When BaPbO$_{2}$ [P4/mmm] (on the lattice of BaCaO2) is calculated with HISS, the calculated E$_g$ is 1.28 eV.
We ran rVV10 on C4H20Cl6Ir2O6 [P-1] (-3% uniaxial strain along [100]) and found that its calculated E$_g$ is 1.87 eV.